Computed values

Compound  System  Theory  Remark  Result
amorphous ternary oxide containing gallium and zinc in a mole ratio of 2 to 1  O atom (of those within 4 Å) whose 1s level changes most at an O vacancy holding one H (charge +1)  HSE06 on r2SCAN geometries  such values missed their lab check; a learned potential made the glass; some sites include a lasting rearrangement of the glass  site-averaged magnitude of C_Q for ¹⁷O (6 sites) 4.90 MHz; unsigned ¹⁷O QCC (C_Q), min. over 6 sites 2.53 MHz; unsigned ¹⁷O QCC (C_Q), max. over 6 sites 6.65 MHz; site-to-site variation in the absolute ¹⁷O quadrupole coupling constant C_Q (1σ, 6 sites) 1.71 MHz
Mg/Ta co-doped zinc-blende AlN (33.3% Mg and 16.7% Ta, as fractions of cation sites)  stress-free, one quasi-random Al24Mg16Ta8N48 cell  HSE06 on r2SCAN+rVV10 geometries  not checked against measurements  total energy relative to the wurtzite structure 96.4 meV per formula unit
a-SiO2 (4.1 OH/nm²)  O atom (in C5H13O2Si; bonded to C and Si; accepting an H bond from O; one of 2 alike) of the adsorbed product of the step O-H* + Si(nPr)(OMe)3 → O-Si(nPr)(OMe)2* + MeOH, coverage 0.69 per nm²  PBEsol ΔSCF on r2SCAN+rVV10 geometries  its lab check passed, but had no case like this; one small patch, and a learned potential made the glass; the surface is metastable, as it has a lower form; the product may have lower forms  O 1s core ionization energy (relative to the vacuum level of the surface with no adsorbate, calibrated using one experimental peak) 538.64 eV; binding energy offset of the oxygen 1s photoemission peak from the substrate's own peak 0.48 eV
TiO2 (anatase, 16 f.u.) with Y on 1 of the Ti sites and 1 H in interstitial positions  lowest arrangement found, stress-free, space group Pm, the ideal anatase cell's axes a ≤ b, single domain at 0 K and fixed strain  r2SCAN+rVV10 with PBEsol's Born charges and ε∞  this method missed its lab check  a-axis large-signal dielectric constant κ for a ±1 MV/cm field swing 53.7; induced polarization P_ind (1 MV/cm, E ∥ a) 4.67 μC/cm2; stored energy density ∫E dP from 0 to 1 MV/cm along a 2.32 J/cm³